ordered In0.25Ga0.5Al0.25P [Pmm2, #25] by PET-OMAD-S (machine-learned potential) => mean atomic volume 21.4 A^3/atom
ordered InAs0.25Sb0.75 [Pmm2, #25] by DFT (r2SCAN) => mean atomic volume 33.5 A^3/atom
ordered K0.5Na1.5Se [P-4m2, #115] by DFT-PBEsol => mean atomic volume 28.8 A^3/atom
CaIrB [P-6m2, #187] by DFT (r2SCAN) => mean atomic volume 16.8 A^3/atom